First-principles data

Task: estimate the OFR2 result for SiP in No. 12 (remark: doubtful: it includes the strain energy of another functional's geometry).
Answer: relative energy E_rel (reference: Cmc21 structure) 0.130 meV atom⁻¹

Task: estimate the HSE06 result for SiSe in No. 216 (remark: doubtful: it includes the strain energy of another functional's geometry).
Answer: relative energy E_rel (reference: Cmc21 structure) 882.2 meV atom⁻¹